formula; space group; system; theory; result
GaIr3La2; #166; neutral gallium vacancy, 24-atom cell; r2SCAN; electronic DOS in a window of about ±0.4 eV centered on the Fermi energy 0.531 states/eV per atom
Zr2MoFe3; R-3m; Hf substituting for Zr, 1 in 12; HSE06; "electronic DOS in a window of about ±0.4 eV centered on the Fermi energy 0.517 states/eV per atom; electron spin polarization in an energy window around E_F 0.18 %; M_tot per cell 0.700 Bohr magnetons; maximum atom-resolved spin moment 2.980 Bohr magnetons"